{"formula": "MnBe5Te6", "sg": "Cm", "xc": "HSE06 hybrid DFT", "average distance from Be to its 4 nearest neighbors [Å]": 2.458, "average distance from Mn to its 4 nearest neighbors [Å]": 2.693}
{"formula": "CuBe3Se2Te2", "sg": "C2", "xc": "r2SCAN meta-GGA", "average distance from Be to its 4 nearest neighbors [Å]": 2.347, "average distance from Cu to its 4 nearest neighbors [Å]": 2.462}